Calculated properties

| Compound | System | Functional | Remark | Result |
|---|---|---|---|---|
| a-InGaZnO4 (cooling rate 270 K/ps) | Ga atom (bonded to 5 O; 2.44 Å from the defect) at interstitial H (charge +1; as a hydroxyl; nearest metals Ga at 2.4 Å, Zn at 2.5 Å, Zn at 2.6 Å, In at 2.9 Å and Zn at 2.9 Å) | r²SCAN | such values missed their lab check; a learned potential made the glass; includes a lasting rearrangement of the glass | C_Q (e²qQ/h) of ⁷¹Ga 22.0 MHz; η (EFG) 0.04 |
| α-quartz SiO2(10-10) with 7.6 vicinal silanols per nm² | etch step (*O)3SiF + HF(g) + H2O(g) → (*O)2SiF2 + *OH + H2O(g) (HF breaking the Si-O back bond, with H2O as the proton's relay), cell area 1.31 nm² | ωB97M-V//r2SCAN+rVV10 with a CCSD(T) cluster correction | r2SCAN+rVV10 missed its lab check on barriers; a higher saddle may lie on the way; a lower path may exist; the reference surface relaxed to a lower form | energy barrier from the adsorbed state 1.82 eV; ΔETS (relative to the separated reactants) 0.61 eV; reverse activation energy from the adsorbed products 0.91 eV |